First-principles data

With DFT (r2SCAN), we obtain for monoclinic Fe2(NH3)2S3 in No. 8 a net magnetic moment of 0.00 μB/atom.
With DFT (PBE), we obtain for rhombohedral MgMnO2 in No. 166 a net magnetic moment of 0.00 μB/atom.
With r2SCAN+rVV10, we obtain for tetragonal Tl2CuMnFeS4 in No. 93 a net magnetic moment of 0.00 μB/atom.
Calculations on hexagonal IrGe in No. 194 with DFT (r2SCAN) yield a net magnetic moment of 0.00 μB/atom.
With DFT (r2SCAN), we obtain for ScAgSn in Pnma a net magnetic moment of 0.00 μB/atom.
Calculations on monoclinic Na5Cu3O6 in No. 5 with DFT (r2SCAN) yield a net magnetic moment of 0.00 μB/atom.
Calculations on PbCrO3 in Imma with r2SCAN+rVV10 yield a net magnetic moment of 0.40 μB/atom.
Calculations on orthorhombic LiTaWO6 in No. 46 with DFT (r2SCAN) yield a net magnetic moment of 0.00 μB/atom.